compound  space group  system  theory  remark  maximum zone-center phonon frequency (no LO-TO splitting) [cm^-1]
rhombohedral Pb₂SBr₂  R3̄m  -  BEEF-vdW  without LO-TO splitting  204
tetragonal Sn₃CGe₂  P4̄m2  -  MACE-MPA-0 (machine-learned potential)  without LO-TO splitting  406
C14H14B2N2O12Pt  P-1  at 1.5 GPa  r2SCAN+D3(BJ)  without LO-TO splitting  3595
XeC2O4F2  C2/m  at 1.5 GPa  HSE06+D3(BJ)  without LO-TO splitting  2421
hexagonal AuGaO₂  P6₃/mmc  -  r2SCAN  without LO-TO splitting  711
tetragonal FeCo₃Ni₃  I4mm  -  EAM (force field)  without LO-TO splitting  307
monoclinic CCl₃F₃Si  C2/m  -  SevenNet-l3i5+D3(BJ) (machine-learned potential)  without LO-TO splitting  1135
Ta4Os2NiPdSn4  I-4  -  MACE-MPA-0 (machine-learned potential)  without LO-TO splitting  199
trigonal Ta₂CrGe₃C₆  P3m1  -  PBEsol  without LO-TO splitting  688
Co2PtPd  Pmmm  -  EAM (force field)  without LO-TO splitting  256
tetragonal CuGa₂PS₂  I4̄m2  -  MACE-MPA-0 (machine-learned potential)  without LO-TO splitting  335
rhombohedral PbSi₇C₃Ge₅  R3m  -  PET-MAD-S 1.6 (machine-learned potential)  without LO-TO splitting  783
cubic TaIr₇  Fm3̄m  -  GFN1-xTB (tight binding)  without LO-TO splitting  152
tetragonal HfCdMg₂  P4/mmm  -  HSE06  without LO-TO splitting  275
monoclinic Ca₄Au₂O  P2₁/m  -  MACE-MPA-0 (machine-learned potential)  without LO-TO splitting  395
monoclinic Zn₂HgO₃  C2/m  -  MACE-MPA-0 (machine-learned potential)  without LO-TO splitting  465
orthorhombic zinc metasilicate  Ibam  -2% strain applied along the [001] axis  r2SCAN  without LO-TO splitting  1160
cubic LaCeMn₂Al₆  Fm3̄m  -  MACE-MPA-0 (machine-learned potential)  without LO-TO splitting  435
Li2MgI4  Cmmm  -  PET-MAD-S 1.6+D3(BJ) (machine-learned potential)  without LO-TO splitting  301
alpha-KrF2  I4/mmm  at 2 GPa  HSE06+D3  without LO-TO splitting  528
trigonal Pb₄Zn₄Se₇Te  P3m1  -  PET-OMat-S (machine-learned potential)  without LO-TO splitting  197
monoclinic HfWSiGe  P2₁/m  -  PET-OMat-S (machine-learned potential)  doubtful: it relaxed to a cell whose proportions differ from the given one's by over 8%; without LO-TO splitting  427
Mg5HgSTe5  Pmm2  -  MACE-MPA-0 (machine-learned potential)  without LO-TO splitting  284
rhombohedral CoAg₆  R3̄m  -  MACE-MPA-0 (machine-learned potential)  without LO-TO splitting  180